formula	case	method	remark	transition-state energy relative to the separated reactants [eV]	surface reaction barrier starting from the adsorbed state [eV]
a-SiO2 with an OH site density of 4.1 sites/nm²	reaction O-H* + Mo(NMe2)4 → O-Mo(NMe2)3* + HNMe2 (Mo(NMe2)4 = tetrakis(dimethylamido)molybdenum) at a full inhibitor layer of acetic acid (bound by AcOH + OH* → C2H3O2* + H2O; 3.4 per nm²), less one molecule per cell,, in-plane cell area 1.45 nm²	r2SCAN+rVV10	not checked against measurements; from a constrained structure, not a true saddle; one patch of a glass that a learned potential made; the slab has a lower form	-0.58	0.17